Calculated properties

| Compound | Space group | Method | Result |
|---|---|---|---|
| MoPt | Pmma | GGA-PBEsol | bulk modulus K 307 GPa |
| ordered In$_{0.2}$Ga$_{0.8}$As | I$\bar{4}$m2 | vdW-DF-cx | V/N 24.0 Å³ per atom |
| NbVPd$_8$ | Cmmm | GGA-PBEsol | θ$_D$^el 352.6 K |
| SrPt$_2$Cd$_3$ | P6/mmm | HSE | lowest Γ-point phonon frequency excluding acoustic modes (imaginary reported as negative) 58.85 cm^-1 |